hexagonal LaSi2 in P6/mmm; DFT-r2SCAN; crystal density 4.98 g/cm3; decomposition energy ΔE_d (compound minus competing phases) 33 meV atom⁻¹; energy of cohesion 5.09 eV per atom; DOS at the Fermi level 0.69 per eV per atom; vs measured: LaSi2 (tetragonal, ThSi2 type, I41/amd): density 5 g/cm³
cubic GaSc4Te3 in Pm-3m; r2SCAN+rVV10; crystal density 5.43 g/cm3; decomposition energy ΔE_d (compound minus competing phases) 98 meV atom⁻¹; energy of cohesion 4.54 eV per atom; DOS at the Fermi level 0.40 per eV per atom
rock-salt LaTe in Fm-3m; DFT-PBEsol; crystal density 6.78 g/cm3; decomposition energy ΔE_d (compound minus competing phases) -102 meV atom⁻¹; DOS at the Fermi level 0.72 per eV per atom; vs measured: density 6.68 g/cm³ (cubic, theoretical density)
monoclinic CoGe in C2/m; DFT-r2SCAN; crystal density 8.43 g/cm3; decomposition energy ΔE_d (compound minus competing phases) 58 meV atom⁻¹; energy of cohesion 4.35 eV per atom; DOS at the Fermi level 0.48 per eV per atom; vs measured: density 8.24 g/cm³ (Ni3Sn4 type, pycnometric)
trigonal Ti4Sc2O9 in P-3c1; DFT-r2SCAN; crystal density 4.34 g/cm3; decomposition energy ΔE_d (compound minus competing phases) 54 meV atom⁻¹; energy of cohesion 6.83 eV per atom; DOS at the Fermi level 0.26 per eV per atom
tetragonal Ti2EuSb2O in P4/mmm; DFT-r2SCAN; crystal density 6.51 g/cm3; decomposition energy ΔE_d (compound minus competing phases) 12 meV atom⁻¹; energy of cohesion 4.75 eV per atom; DOS at the Fermi level 0.52 per eV per atom
rhombohedral Lu4Ba3O9 in R32; DFT-r2SCAN; crystal density 8.06 g/cm3; decomposition energy ΔE_d (compound minus competing phases) 8 meV atom⁻¹; energy of cohesion 6.54 eV per atom
wurtzite-stannite Cu2CdGeS4 in Pmn21; r2SCAN+rVV10; crystal density 4.68 g/cm3; decomposition energy ΔE_d (compound minus competing phases) -4 meV atom⁻¹; energy of cohesion 3.75 eV per atom; vs measured: density 4.6 g/cm³ (orthorhombic, from X-ray cell)
tetragonal ordered CuIn0.5Ga0.5Te2 in I-4; DFT-r2SCAN; crystal density 5.92 g/cm3; decomposition energy ΔE_d (compound minus competing phases) 4 meV atom⁻¹; energy of cohesion 3.11 eV per atom
La6CoPb2 in Fm-3m; DFT-r2SCAN; crystal density 7.63 g/cm3; decomposition energy ΔE_d (compound minus competing phases) 7 meV atom⁻¹; energy of cohesion 4.25 eV per atom; DOS at the Fermi level 0.60 per eV per atom
monoclinic ordered In0.75Ga0.25N in Cm; DFT-r2SCAN; crystal density 6.74 g/cm3; decomposition energy ΔE_d (compound minus competing phases) 47 meV atom⁻¹; energy of cohesion 3.84 eV per atom
delta-TaN in Fm-3m; DFT-r2SCAN; crystal density 15.24 g/cm3; decomposition energy ΔE_d (compound minus competing phases) 397 meV atom⁻¹; energy of cohesion 7.33 eV per atom; DOS at the Fermi level 0.37 per eV per atom; vs measured: density 15.6 g/cm³ (δ, fcc); TaN (hexagonal, P-62m): cohesive energy 7.8 eV per atom (atomization enthalpy at 298 K, thermochemical cycle)
tetragonal Al2Ta in I41/amd; DFT-r2SCAN; crystal density 8.16 g/cm3; decomposition energy ΔE_d (compound minus competing phases) 87 meV atom⁻¹; energy of cohesion 5.32 eV per atom; DOS at the Fermi level 0.31 per eV per atom
monoclinic VHf5C3 in C2/m; DFT-r2SCAN; crystal density 11.67 g/cm3; decomposition energy ΔE_d (compound minus competing phases) 165 meV atom⁻¹; energy of cohesion 7.20 eV per atom; DOS at the Fermi level 0.50 per eV per atom
MgO2 in Pa-3; DFT-r2SCAN; crystal density 3.31 g/cm3; decomposition energy ΔE_d (compound minus competing phases) 121 meV atom⁻¹; energy of cohesion 4.33 eV per atom; vs measured: density 3.3 g/cm³, cohesive energy 303.6 kcal/mol (single crystal, atomization enthalpy at 298.15 K)
Ti3Ni2Zn3 in P-62m; DFT-r2SCAN; crystal density 6.65 g/cm3; decomposition energy ΔE_d (compound minus competing phases) 48 meV atom⁻¹; energy of cohesion 3.78 eV per atom; DOS at the Fermi level 0.72 per eV per atom
orthorhombic Sc2Cu2Ba4O9 in Fmmm; DFT-r2SCAN; crystal density 5.56 g/cm3; decomposition energy ΔE_d (compound minus competing phases) 8 meV atom⁻¹; energy of cohesion 5.62 eV per atom
Cd2GeSiAs4 in I-4; r2SCAN+rVV10; crystal density 5.34 g/cm3; decomposition energy ΔE_d (compound minus competing phases) 0 meV atom⁻¹; energy of cohesion 3.13 eV per atom
orthorhombic TiLaN2 in Pmmn; DFT-r2SCAN; crystal density 6.37 g/cm3; decomposition energy ΔE_d (compound minus competing phases) 22 meV atom⁻¹; energy of cohesion 6.26 eV per atom; DOS at the Fermi level 0.39 per eV per atom
orthorhombic Cd2MgS3 in Cmc21; DFT-r2SCAN; crystal density 3.91 g/cm3; decomposition energy ΔE_d (compound minus competing phases) 8 meV atom⁻¹; energy of cohesion 3.21 eV per atom
monoclinic W4Ti in C2/m; DFT-r2SCAN; crystal density 16.40 g/cm3; decomposition energy ΔE_d (compound minus competing phases) 28 meV atom⁻¹; energy of cohesion 7.37 eV per atom; DOS at the Fermi level 0.55 per eV per atom
Aurivillius-phase Nb2Bi2SrO9 in Cmc21; DFT-r2SCAN; crystal density 7.13 g/cm3; decomposition energy ΔE_d (compound minus competing phases) -18 meV atom⁻¹; energy of cohesion 5.69 eV per atom; vs measured: density 7.293 g/cm³ (orthorhombic Aurivillius, ceramic, X-ray density, XRD Rietveld refinement)
Nb4Sn3 in I-43d; DFT-r2SCAN; crystal density 8.50 g/cm3; decomposition energy ΔE_d (compound minus competing phases) 161 meV atom⁻¹; energy of cohesion 5.10 eV per atom; DOS at the Fermi level 0.84 per eV per atom
monoclinic Pd4Fe3 in C2/m; DFT-r2SCAN; crystal density 10.09 g/cm3; decomposition energy ΔE_d (compound minus competing phases) 35 meV atom⁻¹; energy of cohesion 4.45 eV per atom; DOS at the Fermi level 0.53 per eV per atom
cubic TlZnZr6 in Pm-3; DFT-r2SCAN; crystal density 7.85 g/cm3; decomposition energy ΔE_d (compound minus competing phases) 18 meV atom⁻¹; energy of cohesion 4.86 eV per atom; DOS at the Fermi level 0.34 per eV per atom
orthorhombic YCa2O3 in Immm; DFT-r2SCAN; crystal density 4.39 g/cm3; decomposition energy ΔE_d (compound minus competing phases) 97 meV atom⁻¹; energy of cohesion 5.93 eV per atom; DOS at the Fermi level 0.23 per eV per atom
orthorhombic SnIn2ZnO6 in Ibca; DFT-r2SCAN; crystal density 6.84 g/cm3; decomposition energy ΔE_d (compound minus competing phases) 30 meV atom⁻¹; energy of cohesion 4.44 eV per atom
ZrTi2Ni in Cmcm; DFT-r2SCAN; crystal density 6.02 g/cm3; decomposition energy ΔE_d (compound minus competing phases) 16 meV atom⁻¹; energy of cohesion 5.15 eV per atom; DOS at the Fermi level 0.65 per eV per atom
orthorhombic Co2Sc6Si in Immm; DFT-r2SCAN; crystal density 4.04 g/cm3; decomposition energy ΔE_d (compound minus competing phases) 37 meV atom⁻¹; energy of cohesion 4.59 eV per atom; DOS at the Fermi level 0.45 per eV per atom
orthorhombic CdBaO2 in Pnma; r2SCAN+rVV10; crystal density 7.02 g/cm3; decomposition energy ΔE_d (compound minus competing phases) -21 meV atom⁻¹; energy of cohesion 4.43 eV per atom
BaY2F8 in C2/m; DFT-r2SCAN; crystal density 5.04 g/cm3; decomposition energy ΔE_d (compound minus competing phases) -6 meV atom⁻¹; energy of cohesion 6.01 eV per atom; vs measured: density 5 g/cm³
tetragonal AlPt4Pd3 in I4/mmm; DFT-r2SCAN; crystal density 15.76 g/cm3; decomposition energy ΔE_d (compound minus competing phases) 4 meV atom⁻¹; energy of cohesion 5.21 eV per atom; DOS at the Fermi level 1.06 per eV per atom